{"formula": "trigonal ScTiSbO6", "sg": "P-31c", "case": "Sb-121 Moessbauer spectrometry", "xc": "r²SCAN", "isomer shift at Sb nuclei (InSb standard) [mm/s]": 8.28, "Sb quadrupole interaction eQV_zz [mm/s]": -1.49, "electric field gradient (EFG) Vzz at antimony nuclei [×10²¹ V/m²]": 3.39, "asymmetry parameter of the electric field gradient at Sb": 0.00}
{"formula": "monoclinic NbSbO4", "sg": "Cm", "case": "Sb-121 Moessbauer spectrometry", "xc": "r²SCAN", "isomer shift at Sb nuclei (InSb standard) [mm/s]": -4.40, "Sb quadrupole interaction eQV_zz [mm/s]": 11.91, "electric field gradient (EFG) Vzz at antimony nuclei [×10²¹ V/m²]": -27.2, "asymmetry parameter of the electric field gradient at Sb": 0.29}
{"formula": "monoclinic InSbS4", "sg": "P2/m", "case": "Sb-121 Moessbauer spectrometry", "xc": "r2SCAN+rVV10", "isomer shift at Sb nuclei (InSb standard) [mm/s]": 2.64, "Sb quadrupole interaction eQV_zz [mm/s]": 2.82, "electric field gradient (EFG) Vzz at antimony nuclei [×10²¹ V/m²]": -6.42, "asymmetry parameter of the electric field gradient at Sb": 0.15}
{"formula": "NaBeSb", "sg": "P63/mmc", "case": "121Sb Mössbauer spectrum", "xc": "r²SCAN", "isomer shift at Sb nuclei (InSb standard) [mm/s]": 2.01, "Sb quadrupole interaction eQV_zz [mm/s]": -2.32, "electric field gradient (EFG) Vzz at antimony nuclei [×10²¹ V/m²]": 5.28, "asymmetry parameter of the electric field gradient at Sb": 0.00}
{"formula": "stibioclaudetite (SbAsO3)", "sg": "P2_1/c", "case": "Sb-121 Moessbauer spectrometry", "xc": "r2SCAN+rVV10", "isomer shift at Sb nuclei (InSb standard) [mm/s]": -4.26, "Sb quadrupole interaction eQV_zz [mm/s]": 16.87, "electric field gradient (EFG) Vzz at antimony nuclei [×10²¹ V/m²]": -38.5, "asymmetry parameter of the electric field gradient at Sb": 0.23}
{"formula": "Pt7Ge2Sb", "sg": "I4/mmm", "case": "121Sb Mössbauer spectrum", "xc": "r²SCAN", "isomer shift at Sb nuclei (InSb standard) [mm/s]": 0.00, "Sb quadrupole interaction eQV_zz [mm/s]": -2.31, "electric field gradient (EFG) Vzz at antimony nuclei [×10²¹ V/m²]": 5.27, "asymmetry parameter of the electric field gradient at Sb": 0.00}
{"formula": "Pd8Ge2Sb", "sg": "C2/m", "case": "121Sb Mössbauer spectrum", "xc": "r²SCAN", "isomer shift at Sb nuclei (InSb standard) [mm/s]": 1.56, "Sb quadrupole interaction eQV_zz [mm/s]": 4.45, "electric field gradient (EFG) Vzz at antimony nuclei [×10²¹ V/m²]": -10.2, "asymmetry parameter of the electric field gradient at Sb": 0.75}
{"formula": "Sc2CSb", "sg": "P63/mmc", "case": "121Sb Mössbauer spectrum", "xc": "r²SCAN", "isomer shift at Sb nuclei (InSb standard) [mm/s]": -0.62, "Sb quadrupole interaction eQV_zz [mm/s]": 15.07, "electric field gradient (EFG) Vzz at antimony nuclei [×10²¹ V/m²]": -34.4, "asymmetry parameter of the electric field gradient at Sb": 0.00}
{"formula": "hexagonal Y2CSb", "sg": "P6_3/mmc", "case": "Sb-121 Moessbauer spectrometry", "xc": "r²SCAN", "isomer shift at Sb nuclei (InSb standard) [mm/s]": -0.36, "Sb quadrupole interaction eQV_zz [mm/s]": 14.25, "electric field gradient (EFG) Vzz at antimony nuclei [×10²¹ V/m²]": -32.5, "asymmetry parameter of the electric field gradient at Sb": 0.00}
{"formula": "orthorhombic barium gallium antimonide Ba4GaSb", "sg": "Pnma", "case": "Sb-121 Moessbauer spectrometry", "xc": "r²SCAN", "isomer shift at Sb nuclei (InSb standard) [mm/s]": 1.13, "Sb quadrupole interaction eQV_zz [mm/s]": -2.76, "electric field gradient (EFG) Vzz at antimony nuclei [×10²¹ V/m²]": 6.30, "asymmetry parameter of the electric field gradient at Sb": 0.37}
{"formula": "ZrTiSbP", "sg": "P63mc", "case": "121Sb Mössbauer spectrum", "xc": "r²SCAN", "isomer shift at Sb nuclei (InSb standard) [mm/s]": 1.07, "Sb quadrupole interaction eQV_zz [mm/s]": 2.97, "electric field gradient (EFG) Vzz at antimony nuclei [×10²¹ V/m²]": -6.77, "asymmetry parameter of the electric field gradient at Sb": 0.00}
{"formula": "Ti4AuC2Sb", "sg": "P-6m2", "case": "121Sb Mössbauer spectrum", "xc": "r²SCAN", "isomer shift at Sb nuclei (InSb standard) [mm/s]": -0.16, "Sb quadrupole interaction eQV_zz [mm/s]": 12.37, "electric field gradient (EFG) Vzz at antimony nuclei [×10²¹ V/m²]": -28.2, "asymmetry parameter of the electric field gradient at Sb": 0.00}
{"formula": "orthorhombic SbSF", "sg": "Pnma", "case": "Sb-121 Moessbauer spectrometry", "xc": "r2SCAN+rVV10", "isomer shift at Sb nuclei (InSb standard) [mm/s]": -7.30, "Sb quadrupole interaction eQV_zz [mm/s]": 12.29, "electric field gradient (EFG) Vzz at antimony nuclei [×10²¹ V/m²]": -28.0, "asymmetry parameter of the electric field gradient at Sb": 0.04}
{"formula": "tetragonal Zr5Si2Sb", "sg": "I4/mcm", "case": "Sb-121 Moessbauer spectrometry", "xc": "r²SCAN", "isomer shift at Sb nuclei (InSb standard) [mm/s]": 2.33, "Sb quadrupole interaction eQV_zz [mm/s]": -3.07, "electric field gradient (EFG) Vzz at antimony nuclei [×10²¹ V/m²]": 7.00, "asymmetry parameter of the electric field gradient at Sb": 0.00}
{"formula": "tetragonal lanthanum gold gallium antimonide La2Au4Ga3Sb", "sg": "P-4m2", "case": "Sb-121 Moessbauer spectrometry", "xc": "r²SCAN", "isomer shift at Sb nuclei (InSb standard) [mm/s]": -0.42, "Sb quadrupole interaction eQV_zz [mm/s]": 4.36, "electric field gradient (EFG) Vzz at antimony nuclei [×10²¹ V/m²]": -9.95, "asymmetry parameter of the electric field gradient at Sb": 0.00}
{"formula": "Mg2GaSbN4", "sg": "Pmn21", "case": "121Sb Mössbauer spectrum", "xc": "r²SCAN", "isomer shift at Sb nuclei (InSb standard) [mm/s]": 4.65, "Sb quadrupole interaction eQV_zz [mm/s]": -1.21, "electric field gradient (EFG) Vzz at antimony nuclei [×10²¹ V/m²]": 2.76, "asymmetry parameter of the electric field gradient at Sb": 0.82}
{"formula": "rhombohedral KCo2SbCl8", "sg": "R-3", "case": "Sb-121 Moessbauer spectrometry", "xc": "r2SCAN+rVV10", "isomer shift at Sb nuclei (InSb standard) [mm/s]": -10.59, "Sb quadrupole interaction eQV_zz [mm/s]": 0.29, "electric field gradient (EFG) Vzz at antimony nuclei [×10²¹ V/m²]": -0.66, "asymmetry parameter of the electric field gradient at Sb": 0.00}
{"formula": "monoclinic OsSbTe", "sg": "P2_1/c", "case": "Sb-121 Moessbauer spectrometry", "xc": "r²SCAN", "isomer shift at Sb nuclei (InSb standard) [mm/s]": 0.25, "Sb quadrupole interaction eQV_zz [mm/s]": -13.81, "electric field gradient (EFG) Vzz at antimony nuclei [×10²¹ V/m²]": 31.5, "asymmetry parameter of the electric field gradient at Sb": 0.25}
{"formula": "Pd8In2Sb", "sg": "C2/m", "case": "121Sb Mössbauer spectrum", "xc": "r²SCAN", "isomer shift at Sb nuclei (InSb standard) [mm/s]": 1.54, "Sb quadrupole interaction eQV_zz [mm/s]": 3.74, "electric field gradient (EFG) Vzz at antimony nuclei [×10²¹ V/m²]": -8.54, "asymmetry parameter of the electric field gradient at Sb": 0.11}
{"formula": "tetragonal calcium nickel antimonide CaNiSb", "sg": "I4_1md", "case": "Sb-121 Moessbauer spectrometry", "xc": "r²SCAN", "isomer shift at Sb nuclei (InSb standard) [mm/s]": 1.81, "Sb quadrupole interaction eQV_zz [mm/s]": -2.85, "electric field gradient (EFG) Vzz at antimony nuclei [×10²¹ V/m²]": 6.50, "asymmetry parameter of the electric field gradient at Sb": 0.03}
{"formula": "tetragonal calcium bismuth antimonide Ca4Bi2Sb", "sg": "I-42d", "case": "Sb-121 Moessbauer spectrometry", "xc": "r2SCAN+rVV10", "isomer shift at Sb nuclei (InSb standard) [mm/s]": 1.10, "Sb quadrupole interaction eQV_zz [mm/s]": -2.14, "electric field gradient (EFG) Vzz at antimony nuclei [×10²¹ V/m²]": 4.88, "asymmetry parameter of the electric field gradient at Sb": 0.00}
{"formula": "trigonal RbSbSeO6", "sg": "P312", "case": "Sb-121 Moessbauer spectrometry", "xc": "r²SCAN", "isomer shift at Sb nuclei (InSb standard) [mm/s]": 7.56, "Sb quadrupole interaction eQV_zz [mm/s]": -2.75, "electric field gradient (EFG) Vzz at antimony nuclei [×10²¹ V/m²]": 6.28, "asymmetry parameter of the electric field gradient at Sb": 0.00}
{"formula": "tetragonal Ca5SbP2", "sg": "I4/mcm", "case": "Sb-121 Moessbauer spectrometry", "xc": "r2SCAN+rVV10", "isomer shift at Sb nuclei (InSb standard) [mm/s]": 1.57, "Sb quadrupole interaction eQV_zz [mm/s]": 1.64, "electric field gradient (EFG) Vzz at antimony nuclei [×10²¹ V/m²]": -3.74, "asymmetry parameter of the electric field gradient at Sb": 0.00}
{"formula": "monoclinic ordered Sr3Sb0.5AsP0.5", "sg": "P2_1/c", "case": "Sb-121 Moessbauer spectrometry", "xc": "r2SCAN+rVV10", "isomer shift at Sb nuclei (InSb standard) [mm/s]": 1.28, "Sb quadrupole interaction eQV_zz [mm/s]": -5.87, "electric field gradient (EFG) Vzz at antimony nuclei [×10²¹ V/m²]": 13.4, "asymmetry parameter of the electric field gradient at Sb": 0.67}